Calculated properties

With TASK, we obtain for a near-interface V_O–Cl defect in the m-HfO2(001)/a-SiO2 stack (at a depth of 0.7 Å in monoclinic HfO2 from interface 1) (remark: one site in one model; the defect moves or rebonds away from this site; the same calculation in HSE06 missed its lab check) a CTL (+1/0) relative to the m-HfO2 VBM of 4.40 eV.